Relaxed structures from a DFT study of As on Si's site next to Sc on Si's site in SiC (P63mc)

They can include metastable forms and reference structures, such as a clean host or a free molecule. Learned potentials proposed many of the starting structures, and made any amorphous part.

A periodic cell (AsC80ScSi78), relaxed in HSE06:
160
Lattice="-6.1558 10.6622 0 7.6948 -2.6655 -10.0772 -12.3116 -5.3311 0" pbc="T T T"
Si -0.005 -5.327 -10.067
Si 1.54 -2.661 -10.074
Si -6.162 -0.009 -10.067
Si -3.078 -0.006 -10.067
Si -7.705 2.665 -10.067
Si -4.64 2.651 -10.07
Si -1.513 2.655 -10.057
Si 0.005 5.333 -10.076
Si -3.073 5.357 -10.057
Si -6.157 -5.33 -10.048
C -3.062 -5.325 -8.208
C -7.708 -2.658 -8.209
C -4.604 -2.654 -8.208
C -1.535 -2.662 -8.19
C 1.54 -2.665 -8.186
C 4.612 -2.684 -8.21
C -9.237 -0.002 -8.193
C -6.16 -0.003 -8.181
C -3.074 0.004 -8.185
C -0.006 0.002 -8.191
C 3.058 0.006 -8.211
C -10.772 2.65 -8.209
C -7.698 2.664 -8.18
C -4.616 2.664 -8.186
C -1.536 2.666 -8.181
C 1.536 2.666 -8.191
C -6.149 5.335 -8.184
C -3.077 5.328 -8.183
C 0 5.329 -8.191
C -6.159 -5.332 -8.137
Si -4.574 -6.245 -7.57
Si -3.077 -3.553 -7.57
Si 0.001 -3.552 -7.555
Si -6.157 -3.504 -7.57
Si -7.703 -0.889 -7.554
Si -4.614 -0.882 -7.556
Si -1.54 -0.887 -7.555
Si 1.531 -0.885 -7.555
Si 4.565 -0.917 -7.571
Si -9.237 1.77 -7.554
Si -6.159 1.774 -7.553
Si -3.076 1.778 -7.553
Si 0.004 1.775 -7.553
Si 3.078 1.775 -7.564
Si -7.687 4.444 -7.557
Si -4.616 4.44 -7.554
Si -1.534 4.445 -7.553
Si 1.539 4.442 -7.558
Si -3.08 7.104 -7.55
Si 0 7.11 -7.564
C -7.917 -6.347 -5.751
C -9.234 -3.557 -5.667
C -3.078 -3.553 -5.67
C -6.154 -3.323 -5.744
C -10.775 -0.89 -5.663
C -7.715 -0.863 -5.661
C -1.553 -0.886 -5.661
C 1.485 -0.887 -5.662
C -4.594 -0.844 -5.66
C -9.22 1.747 -5.661
C -12.313 1.78 -5.667
C -6.152 1.776 -5.661
C -3.068 1.792 -5.661
C -0.002 1.777 -5.66
C -10.571 4.33 -5.744
C -7.644 4.443 -5.662
C -4.608 4.428 -5.662
C -1.533 4.444 -5.661
C -6.158 7.107 -5.662
C -3.104 7.062 -5.659
Sc -6.175 -5.342 -5.173
Si -7.698 -2.632 -5.055
Si -4.615 -2.622 -5.084
Si 3.034 -0.019 -5.056
Si -10.744 2.648 -5.055
Si -9.194 5.313 -5.085
Si -1.577 7.97 -5.055
Si -1.54 -2.664 -5.047
Si -12.309 0.004 -5.041
Si -9.236 -0.002 -5.038
Si -6.161 0.003 -5.047
Si -3.07 0.022 -5.039
Si -0.023 0.001 -5.037
Si -7.692 2.661 -5.048
Si -4.615 2.662 -5.039
Si -1.533 2.673 -5.038
Si 1.54 2.664 -5.041
Si -6.131 5.331 -5.043
Si -3.081 5.31 -5.037
Si -4.622 7.996 -5.044
C -9.237 -5.333 -3.154
C -7.696 -2.664 -3.151
C -4.616 -2.629 -3.166
C -6.155 0.003 -3.154
C -13.854 2.664 -3.154
C -10.772 2.665 -3.152
C -7.692 2.665 -3.155
C -9.201 5.315 -3.166
C -6.148 5.331 -3.154
C -7.695 7.997 -3.154
C -4.616 7.997 -3.153
C -10.773 -2.665 -3.149
C -12.311 0.001 -3.149
C -9.235 0 -3.149
C -3.075 0.008 -3.148
C -0.006 0.002 -3.147
C -4.615 2.665 -3.149
C -1.537 2.668 -3.149
C -3.077 5.325 -3.147
C -12.338 5.316 -3.006
Si -10.774 -4.443 -2.521
Si -7.716 -4.435 -2.494
Si -12.312 -1.777 -2.515
Si -9.235 -1.775 -2.52
Si -6.177 -1.762 -2.515
Si -3.058 -1.759 -2.518
Si -13.851 0.888 -2.52
Si -10.771 0.887 -2.52
Si -7.697 0.888 -2.521
Si -4.618 0.891 -2.519
Si -1.537 0.897 -2.511
Si -12.316 3.532 -2.495
Si -9.231 3.529 -2.517
Si -15.389 3.555 -2.52
Si -6.154 3.554 -2.523
Si -3.074 3.552 -2.513
As -10.776 6.218 -2.505
Si -7.668 6.227 -2.516
Si -4.611 6.221 -2.522
Si -6.152 8.887 -2.523
C -10.775 -4.443 -0.627
C -12.314 -1.778 -0.618
C -9.23 -1.773 -0.628
C -6.155 -1.778 -0.622
C -13.852 0.886 -0.627
C -10.768 0.89 -0.628
C -7.693 0.89 -0.626
C -4.619 0.888 -0.628
C -1.54 0.893 -0.617
C -12.313 3.535 -0.601
C -15.389 3.555 -0.622
C -9.236 3.555 -0.624
C -6.161 3.557 -0.633
C -3.077 3.551 -0.618
C -13.867 6.229 -0.601
C -10.758 6.227 -0.569
C -7.692 6.221 -0.626
C -4.619 6.221 -0.632
C -9.231 8.883 -0.631
C -6.156 8.882 -0.633
Si -10.768 -2.663 -0.008
Si -12.307 0.003 -0.008
Si -9.232 0.001 -0.002
Si -3.078 -0.001 -0.006
Si -0.001 -0.005 -0.008
Si -7.693 2.665 0
Si -4.624 2.668 -0.008
Si -6.15 5.33 -0.001
Si -3.083 5.332 -0.008
Si -4.617 7.996 -0.002

A periodic cell (AsC80ScSi78, charge +1, net moment 1 μB), relaxed in HSE06:
160
Lattice="-6.1558 10.6622 0 7.6948 -2.6655 -10.0772 -12.3116 -5.3311 0" pbc="T T T"
Si -6.158 -5.331 -10.056
Si -0.005 -5.327 -10.069
Si -6.161 -0.007 -10.068
Si -3.078 -0.006 -10.069
Si -7.703 2.665 -10.068
Si -4.64 2.651 -10.069
Si -1.516 2.655 -10.062
Si -3.076 5.352 -10.065
C -3.064 -5.325 -8.204
C -7.708 -2.658 -8.204
C -4.606 -2.656 -8.203
C -1.537 -2.663 -8.19
C 1.537 -2.666 -8.191
C 4.61 -2.693 -8.215
C -9.236 -0.001 -8.193
C -6.159 -0.002 -8.182
C -3.075 0.004 -8.186
C -0.008 0.003 -8.194
C 3.05 0.008 -8.216
C -10.772 2.65 -8.205
C -7.697 2.664 -8.182
C -4.616 2.664 -8.187
C -1.537 2.666 -8.184
C 1.536 2.666 -8.191
C -6.151 5.334 -8.186
C -3.078 5.324 -8.188
C 0 5.329 -8.191
C -6.163 -5.335 -8.121
Si -4.568 -6.249 -7.566
Si -3.076 -3.552 -7.567
Si -0.002 -3.554 -7.558
Si -6.157 -3.496 -7.566
Si -7.702 -0.885 -7.555
Si -4.613 -0.881 -7.557
Si -1.542 -0.887 -7.558
Si 1.521 -0.889 -7.569
Si 4.557 -0.922 -7.639
Si -9.233 1.77 -7.555
Si -6.158 1.775 -7.554
Si -3.076 1.778 -7.555
Si 0.001 1.777 -7.556
Si 3.075 1.782 -7.568
Si -7.686 4.443 -7.557
Si -4.618 4.439 -7.557
Si -1.535 4.443 -7.556
Si 1.54 4.443 -7.559
Si -3.088 7.097 -7.565
Si 0.004 7.104 -7.567
C -8.031 -6.413 -5.783
C -9.231 -3.551 -5.667
C -3.074 -3.551 -5.669
C -6.15 -3.35 -5.729
C -10.771 -0.888 -5.664
C -7.71 -0.864 -5.662
C -1.546 -0.886 -5.664
C 1.493 -0.895 -5.671
C -4.594 -0.85 -5.661
C -12.306 1.78 -5.667
C -9.22 1.752 -5.662
C -6.15 1.779 -5.663
C -3.068 1.791 -5.662
C 0.001 1.78 -5.662
C -10.593 4.347 -5.729
C -7.65 4.444 -5.663
C -4.607 4.434 -5.665
C -1.531 4.445 -5.662
C -6.157 7.107 -5.664
C -3.106 7.072 -5.669
Sc -6.234 -5.376 -5.23
Si -4.608 -2.626 -5.079
Si -9.195 5.32 -5.079
Si -1.538 -2.663 -5.046
Si -7.692 -2.628 -5.045
Si -12.305 -0.005 -5.037
Si -9.233 0 -5.036
Si -6.156 0.005 -5.046
Si -3.07 0.021 -5.04
Si -0.027 0.009 -5.034
Si 2.988 0.024 -5.02
Si -10.738 2.65 -5.045
Si -7.689 2.663 -5.047
Si -4.613 2.663 -5.039
Si -1.534 2.672 -5.038
Si 1.535 2.672 -5.037
Si -6.135 5.331 -5.043
Si -3.077 5.303 -5.034
Si -1.563 7.908 -5.019
Si -4.629 7.991 -5.039
C -4.616 -2.63 -3.167
C -6.155 0.003 -3.155
C -7.691 2.666 -3.156
C -9.201 5.315 -3.166
C -6.149 5.331 -3.155
C -7.694 7.997 -3.155
C -4.616 7.997 -3.154
C -9.239 -5.331 -3.146
C -10.773 -2.664 -3.146
C -7.696 -2.663 -3.149
C -12.31 0 -3.147
C -9.234 0 -3.149
C -3.075 0.007 -3.149
C -0.004 0.003 -3.147
C -13.853 2.661 -3.145
C -10.771 2.663 -3.15
C -4.615 2.666 -3.149
C -1.537 2.668 -3.148
C -12.346 5.311 -3.052
C -3.076 5.327 -3.147
Si -10.781 -4.437 -2.51
Si -7.712 -4.431 -2.496
Si -12.314 -1.778 -2.512
Si -9.235 -1.772 -2.517
Si -6.176 -1.76 -2.515
Si -3.058 -1.761 -2.52
Si -13.85 0.879 -2.51
Si -10.769 0.886 -2.516
Si -7.696 0.889 -2.522
Si -4.618 0.891 -2.522
Si -1.538 0.897 -2.513
Si -12.31 3.534 -2.496
Si -9.229 3.529 -2.516
Si -15.394 3.552 -2.514
Si -6.155 3.555 -2.525
Si -3.075 3.55 -2.514
As -10.781 6.214 -2.521
Si -7.669 6.228 -2.516
Si -4.613 6.219 -2.52
Si -6.154 8.887 -2.521
C -10.776 -4.442 -0.623
C -12.316 -1.779 -0.612
C -9.232 -1.774 -0.626
C -6.156 -1.778 -0.625
C -13.852 0.886 -0.622
C -10.769 0.889 -0.626
C -7.695 0.89 -0.627
C -4.619 0.887 -0.63
C -1.54 0.892 -0.616
C -12.313 3.538 -0.606
C -15.389 3.555 -0.623
C -9.237 3.555 -0.626
C -6.163 3.558 -0.634
C -3.077 3.551 -0.617
C -13.864 6.227 -0.606
C -10.764 6.223 -0.582
C -7.693 6.22 -0.626
C -4.619 6.221 -0.631
C -9.231 8.88 -0.633
C -6.156 8.882 -0.631
Si -10.768 -2.663 -0.005
Si -12.307 0.004 -0.004
Si -9.233 0.001 -0.002
Si -6.158 0.003 -0.003
Si -3.079 -0.006 -0.021
Si -7.696 2.665 -0.004
Si -4.628 2.67 -0.022
Si -6.152 5.331 -0.003
Si -3.084 5.333 -0.006
Si -7.69 7.996 -0.001
Si -4.618 7.996 -0.002
Si -6.156 10.656 -0.006

A periodic cell (AsC80ScSi78), relaxed in HSE06:
160
Lattice="-6.1558 10.6622 0 7.6948 -2.6655 -10.0772 -12.3116 -5.3311 0" pbc="T T T"
Si -6.158 -5.331 -10.05
Si -0.006 -5.328 -10.068
Si 1.538 -2.662 -10.076
Si -6.164 -0.01 -10.069
Si -3.079 -0.007 -10.069
Si -7.707 2.664 -10.069
Si -4.642 2.65 -10.071
Si -1.515 2.654 -10.058
Si -3.075 5.356 -10.059
C -3.063 -5.326 -8.21
C -7.71 -2.659 -8.211
C -4.606 -2.655 -8.21
C -1.537 -2.663 -8.192
C 1.538 -2.666 -8.188
C 4.611 -2.686 -8.212
C -9.238 -0.003 -8.195
C -6.162 -0.004 -8.183
C -3.075 0.003 -8.186
C -0.007 0.001 -8.193
C 3.057 0.005 -8.213
C -10.774 2.649 -8.211
C -7.7 2.663 -8.182
C -4.618 2.663 -8.188
C -1.537 2.665 -8.183
C 1.535 2.665 -8.193
C -6.151 5.334 -8.185
C -3.079 5.327 -8.185
C -0.001 5.328 -8.193
C -6.16 -5.333 -8.139
Si -4.575 -6.246 -7.572
Si -3.079 -3.554 -7.572
Si 0 -3.553 -7.557
Si -6.159 -3.505 -7.572
Si -7.705 -0.89 -7.556
Si -4.615 -0.883 -7.558
Si -1.542 -0.888 -7.557
Si 1.529 -0.887 -7.557
Si 4.563 -0.918 -7.573
Si -9.239 1.769 -7.556
Si -6.161 1.773 -7.555
Si -3.077 1.777 -7.555
Si 0.002 1.774 -7.554
Si 3.076 1.774 -7.566
Si -7.689 4.443 -7.559
Si -4.617 4.439 -7.556
Si -1.536 4.444 -7.555
Si 1.538 4.441 -7.559
Si -3.082 7.103 -7.552
Si -0.002 7.109 -7.565
C -7.919 -6.349 -5.752
C -9.236 -3.558 -5.669
C -3.079 -3.554 -5.672
C -6.156 -3.324 -5.746
C -10.777 -0.892 -5.665
C -7.717 -0.864 -5.662
C -1.554 -0.887 -5.663
C 1.483 -0.888 -5.663
C -4.596 -0.845 -5.662
C -9.222 1.746 -5.663
C -12.315 1.779 -5.669
C -6.153 1.775 -5.663
C -3.07 1.791 -5.663
C -0.004 1.776 -5.662
C -10.573 4.328 -5.746
C -7.646 4.442 -5.663
C -4.609 4.427 -5.664
C -1.534 4.443 -5.663
C -6.16 7.106 -5.664
C -3.105 7.061 -5.661
Sc -6.177 -5.343 -5.175
Si -7.699 -2.633 -5.057
Si -4.616 -2.623 -5.086
Si 3.033 -0.021 -5.058
Si -10.745 2.647 -5.057
Si -9.196 5.311 -5.086
Si -1.579 7.969 -5.057
Si -1.542 -2.665 -5.049
Si -9.238 -0.003 -5.04
Si -6.162 0.001 -5.049
Si -3.072 0.021 -5.041
Si -0.025 0 -5.039
Si -7.694 2.66 -5.05
Si -4.617 2.66 -5.04
Si -1.534 2.672 -5.04
Si 1.539 2.663 -5.043
Si -6.133 5.33 -5.045
Si -3.082 5.309 -5.039
Si 0.001 5.334 -5.043
Si -4.623 7.994 -5.046
C -9.239 -5.334 -3.156
C -10.775 -2.666 -3.151
C -7.697 -2.665 -3.153
C -4.617 -2.63 -3.168
C -12.312 -0.001 -3.151
C -9.236 -0.002 -3.15
C -6.157 0.001 -3.156
C -13.856 2.663 -3.156
C -10.774 2.663 -3.154
C -7.693 2.664 -3.157
C -4.617 2.664 -3.15
C -1.539 2.667 -3.151
C -9.203 5.314 -3.168
C -6.15 5.329 -3.156
C -7.696 7.995 -3.156
C -4.618 7.996 -3.155
C -3.077 0.007 -3.15
C -0.008 0.001 -3.149
C -3.079 5.324 -3.149
C -12.34 5.315 -3.008
Si -10.776 -4.445 -2.522
Si -7.718 -4.436 -2.496
Si -12.314 -1.778 -2.517
Si -9.237 -1.776 -2.522
Si -6.179 -1.763 -2.517
Si -3.06 -1.76 -2.519
Si -13.853 0.887 -2.522
Si -10.773 0.886 -2.522
Si -7.698 0.887 -2.523
Si -4.62 0.89 -2.521
Si -1.538 0.896 -2.513
Si -12.317 3.531 -2.497
Si -9.233 3.528 -2.518
Si -15.391 3.553 -2.522
Si -6.155 3.553 -2.525
Si -3.076 3.55 -2.515
As -10.778 6.216 -2.507
Si -7.67 6.226 -2.518
Si -4.613 6.22 -2.524
Si -6.153 8.886 -2.525
C -10.777 -4.444 -0.629
C -12.316 -1.779 -0.62
C -9.232 -1.774 -0.63
C -6.157 -1.779 -0.624
C -13.854 0.885 -0.629
C -10.769 0.889 -0.63
C -7.695 0.889 -0.628
C -4.62 0.887 -0.63
C -1.542 0.892 -0.619
C -12.315 3.533 -0.603
C -3.079 3.55 -0.62
C -15.391 3.554 -0.624
C -9.238 3.554 -0.626
C -6.162 3.556 -0.634
C -13.869 6.228 -0.602
C -10.76 6.226 -0.571
C -7.693 6.219 -0.628
C -4.621 6.22 -0.634
C -9.232 8.882 -0.633
C -6.158 8.881 -0.635
Si -10.769 -2.664 -0.01
Si -12.309 0.002 -0.01
Si -9.234 0 -0.003
Si -3.08 -0.002 -0.008
Si -0.003 -0.006 -0.009
Si -7.695 2.664 -0.002
Si -4.625 2.667 -0.01
Si -6.152 5.329 -0.003
Si -3.085 5.331 -0.01
Si -7.692 7.997 -0.001
Si -4.619 7.995 -0.004
